DFT results

Formula	Space group	Case	Theory	Remark	Result
ZrO2	P42/nmc	under +3% shear between [001] and [100]	PBE	-	lowest optical phonon at the zone centre (negative if imaginary) 78.25 cm⁻¹
TiBiRu2O6	R3	+3% biaxial strain in the (11-20) plane	MACE-MPA-0 (machine-learned potential)	-	volume 12.0 Å³/atom
Mg5ZnO6	C2/m	-	revPBE+D3(BJ)	doubtful	hole mass (harmonic mean over directions) 2.161 m_e
TiVO4	P21/c	-1.5% biaxial strain in the (001) plane	PET-OMat-S (machine-learned potential)	-	energy relative to the unstrained cell 5.615 meV/atom; mean in-plane stress, positive in tension -5.745 GPa